β-Si3N4(0001) with 6.0 OH and 6.0 NH per nm², reaction Ru(dmbd)(CO)3 → Ru(dmbd)(CO)2* + CO (Ru(dmbd)(CO)3 = tricarbonyl(2,3-dimethylbutadiene)ruthenium), 1.50 nm² cell, gas at 10 Pa / transition-state theory on ωB97M-V//r2SCAN+rVV10 (remark: r2SCAN+rVV10 missed its lab check on sticking probabilities; the slab has a lower form; with estimated vibrations) / Arrhenius Ea of the reaction from the adsorbed state at 250 °C 1.44 eV / base-10 logarithm of the unimolecular rate constant from the adsorbed state in s⁻¹ at 250 °C -0.4 / log10(k_−1/s⁻¹) for the reverse step at 250 °C 8.9 / log10 of the reaction probability at 250 °C -13.0
amorphous Al2O3 with 7.2 OH per nm², reaction O-H* + APTES → O-Si(OEt)2(C3H8N)* + EtOH (APTES = (3-aminopropyl)triethoxysilane), 1.11 nm² cell, gas at 10 Pa / transition-state theory on r2SCAN+rVV10 (remark: this method missed its lab check on sticking probabilities; crowded by its periodic images; one patch of a glass that a learned potential made; the slab has a lower form) / Arrhenius Ea of the reaction from the adsorbed state at 250 °C 1.15 eV / log10(A / s⁻¹) for the reaction from the adsorbed state at 250 °C 11.9 / base-10 logarithm of the unimolecular rate constant from the adsorbed state in s⁻¹ at 250 °C 0.8 / log10(k_−1/s⁻¹) for the reverse step at 250 °C -3.3 / log10 of the reaction probability at 250 °C -0.1